First-principles data

Crystal	Space group	Method	Debye temperature from elastic constants [K]
La3Ni4Si2	C2/m, #12	PBEsol	246.6